K2S2O7 (Cm); r2SCAN; ΔE vs. competing phases 30 meV per atom